| compound | space group | method | volume per atom [Å3/atom] |
|---|---|---|---|
| SrCaMgTe3 | C2/c | PBEsol | 31.0 |
| MoLuO4Cl | P-1 | optPBE-vdW | 17.2 |